Calculated properties

A neutral missing nickel atom (V_{Ni}) in Y3Ni2Zn (P4/mmm) (24-atom cell) was studied in hybrid DFT (HSE06), where its DOS within ~0.4 eV of EF equals 0.568 states/eV per atom.
hexagonal close-packed titanium was studied in DFT (r2SCAN), where its DOS within ~0.4 eV of EF equals 1.140 states/eV per atom.